DFT results

- C$_{30}$H$_{34}$O$_{8}$ (space group No. 5): r2SCAN+SOC valence spin splitting 0.00 meV, conduction spin splitting 0.00 meV
- CeLi$_{2}$Rb$_{2}$Te$_{4}$ (space group No. 12): r2SCAN+SOC valence spin splitting 0.00 meV, valence spin splitting coefficient α 0.00 eV Å, conduction spin splitting 0.00 meV, conduction spin splitting coefficient α 0.00 eV Å
- C18H15Cl6NO5 (space group P1): r2SCAN+SOC valence spin splitting 0.00 meV, conduction spin splitting 0.00 meV
- Ca2SnO4 (space group Imma): r2SCAN+SOC valence spin splitting 0.00 meV, valence spin splitting coefficient α 0.00 eV Å, conduction spin splitting 0.00 meV, conduction spin splitting coefficient α 0.00 eV Å
- C$_{13}$H$_{17}$NO$_{4}$S (space group No. 4): r2SCAN+SOC valence spin splitting 0.00 meV, conduction spin splitting 0.00 meV
- Rb$_{2}$CdCr$_{2}$O$_{8}$·2H$_{2}$O (space group No. 2): r2SCAN+SOC valence spin splitting 0.00 meV, valence spin splitting coefficient α 0.00 eV Å, conduction spin splitting 0.00 meV, conduction spin splitting coefficient α 0.00 eV Å
- HIO3 (space group P212121): r2SCAN+SOC valence spin splitting 31 meV, conduction spin splitting 110 meV, conduction spin splitting coefficient α 0.65 eV Å
- SrHCl$_{3}$ (space group No. 14): r2SCAN+SOC valence spin splitting 0.00 meV, valence spin splitting coefficient α 0.00 eV Å, conduction spin splitting 0.00 meV, conduction spin splitting coefficient α 0.00 eV Å
- Sn$_{2}$ScKBr$_{8}$ (space group No. 10): r2SCAN+SOC valence spin splitting 0.00 meV, valence spin splitting coefficient α 0.00 eV Å, conduction spin splitting 0.00 meV, conduction spin splitting coefficient α 0.00 eV Å
- ordered Mg$_{0.5}$Hg$_{0.5}$O (space group No. 15): r2SCAN+SOC valence spin splitting 0.00 meV, valence spin splitting coefficient α 0.00 eV Å, conduction spin splitting 0.00 meV, conduction spin splitting coefficient α 0.00 eV Å
- ZrSrNa$_{2}$Cl$_{8}$ (space group No. 10): r2SCAN+SOC valence spin splitting 0.00 meV, valence spin splitting coefficient α 0.00 eV Å, conduction spin splitting 0.00 meV, conduction spin splitting coefficient α 0.00 eV Å
- Tl$_{2}$SeS$_{2}$ (space group No. 36): r2SCAN+SOC valence spin splitting 0.00 meV, conduction spin splitting 120 meV
- C11H12Cl2 (space group P-1): r2SCAN+SOC valence spin splitting 0.00 meV, valence spin splitting coefficient α 0.00 eV Å, conduction spin splitting 0.00 meV, conduction spin splitting coefficient α 0.00 eV Å
- ZrTe$_{2}$Br$_{2}$ (space group No. 12): r2SCAN+SOC valence spin splitting 0.00 meV, valence spin splitting coefficient α 0.00 eV Å, conduction spin splitting 0.00 meV, conduction spin splitting coefficient α 0.00 eV Å
- Cs2UO2(P2O7) (space group Pmmn): r2SCAN+SOC valence spin splitting 0.00 meV, valence spin splitting coefficient α 0.00 eV Å, conduction spin splitting 0.00 meV, conduction spin splitting coefficient α 0.00 eV Å
- AuLiRb$_{2}$H$_{4}$ (space group No. 70): r2SCAN+SOC valence spin splitting 0.00 meV, valence spin splitting coefficient α 0.00 eV Å, conduction spin splitting 0.00 meV, conduction spin splitting coefficient α 0.00 eV Å
- C12H6O2Br4 (space group C2): r2SCAN+SOC valence spin splitting 0.00 meV, conduction spin splitting 5 meV
- C$_{14}$H$_{21}$NO (space group No. 4): r2SCAN+SOC valence spin splitting 0.00 meV, conduction spin splitting 0.00 meV
- Rb2LiGa3F12 (space group R-3m): r2SCAN+SOC valence spin splitting 0.00 meV, valence spin splitting coefficient α 0.00 eV Å, conduction spin splitting 0.00 meV, conduction spin splitting coefficient α 0.00 eV Å
- C$_{13}$H$_{10}$N$_{2}$O$_{6}$S (space group No. 2): r2SCAN+SOC valence spin splitting 0.00 meV, valence spin splitting coefficient α 0.00 eV Å, conduction spin splitting 0.00 meV, conduction spin splitting coefficient α 0.00 eV Å
- C$_{6}$H$_{6}$NNaO$_{3}$S (space group No. 14): r2SCAN+SOC valence spin splitting 0.00 meV, valence spin splitting coefficient α 0.00 eV Å, conduction spin splitting 0.00 meV, conduction spin splitting coefficient α 0.00 eV Å
- ordered ZrSe$_{1.5}$S$_{0.5}$ (space group No. 31): r2SCAN+SOC valence spin splitting 0.00 meV, valence spin splitting coefficient α 0.10 eV Å, conduction spin splitting 0.00 meV
- AuBiO$_{3}$ (space group No. 57): r2SCAN+SOC valence spin splitting 0.00 meV, valence spin splitting coefficient α 0.00 eV Å, conduction spin splitting 0.00 meV, conduction spin splitting coefficient α 0.00 eV Å
- Sn$_{2}$SeI$_{2}$ (space group No. 166): r2SCAN+SOC valence spin splitting 0.00 meV, valence spin splitting coefficient α 0.00 eV Å, conduction spin splitting 0.00 meV, conduction spin splitting coefficient α 0.00 eV Å